Calculated properties

Formula  Symmetry  System  Functional  Remark  Result
Ir(111), with a quarter layer of O in fcc hollows (2×2)  -  surface Ir atom (bonded to 9 Ir, and to N of the adsorbate; 1.1 Å below the adsorbate-free surface's top heavy atom) beside intact adsorbed tBuNH2, coverage 0.98 per nm²  r2SCAN+rVV10  -  shortest Ir–Ir bond 2.72 angstrom; longest Ir–Ir bond length 2.77 angstrom; Ir(surface)-N(adsorbate) bond distance 2.18 angstrom
α-cristobalite SiO<sub>2</sub>(101) surface with 2.4 trimethylsiloxy and 2.4 OH groups per nm²  -  band of the O-H stretch of weakly hydrogen-bonded OH bonded to Si (one mode per cell) at the reacting site after the step O-H* + HfCl4 → O-HfCl3* + HCl, cell area 1.6 nm²  DFT-PBEsol  not checked against measurements; one of several forms of this termination; the product may have lower forms; rough, from few k-points  integrated IR absorption intensity per cell, summed over both in-plane polarisations 230 km/mol
bare ZnO(10-10) in the wurtzite structure  -  ordered monolayer of the thiol C11H22S (R-SH → RS* + H*, R = undec-10-enyl, H* on a surface anion), 3-molecule cell, 4.47 molecules/nm²  rev-vdW-DF2  this kind of calculation missed its lab check  d<sub>SAM</sub> (top uncoated-surface atom to top adsorbate atom, excl. H) 13.2 angstrom
α-quartz GeO2  P3121  N on O's site next to N on O's site, charge +1, spin 1/2, about C1 symmetry, nucleus: Ge with 3 O at 1.71 to 1.74 Å and 1 N at 1.92 Å, 2.72 Å from the atom with the most spin  PBEsol on HSE06 geometries  -  nuclear quadrupole coupling constant C<sub>Q</sub> of ⁷³Ge -33.5 MHz; net unpaired spin inside the atomic Voronoi polyhedron 0.004 electrons